Computed values

1. TiPd2In (Fm-3m), (110) surface, 9.0 Å film: optB88-vdW (remark: doubtful: it includes the strain energy of another functional's geometry) γ_surf 1.41 J/m^2
2. TiTa2Ru6Al3 (P-3m1), neutral vacancy on the Ru sublattice (V_Ru) (next to 4 Al and 4 Ta), relative to the pure elements, supercell of 36 atoms: r2SCAN meta-GGA energy of formation 3.05 eV
3. inverse Heusler Fe2CoGe: TM heat of formation -0.27 eV/atom
4. θ-Al2O3(001) (C2/m), 10.9 Å thick film: HSE06@PBE ionisation energy 7.89 eV